Simulation summary

We ran GGA-PBE on a freestanding sheet of PtZrS2Se2 (+3% in-plane uniaxial strain perpendicular to the shortest lattice vector) (remark: doubtful) and found that its ionisation energy is 5.38 eV.
We ran r2SCAN+SOC on a freestanding sheet of zirconium disulfide and found that its ionisation energy is 6.77 eV.
We ran GGA-PBE on a freestanding sheet of Pb3GeSSe2Te (uniaxially strained by +1.5% along a shortest lattice vector, transverse dimensions unchanged) (remark: doubtful) and found that its ionisation energy is 4.64 eV.
When a freestanding sheet of BiSbS3 (biaxial strain ε∥ = +2.4%) is calculated with GGA-PBE (remark: doubtful), the ionisation energy is 6.15 eV.